DFT results

Calculations on a sheet of HfSn2S6 with r2SCAN yield a computed smallest direct gap of 1.879 eV.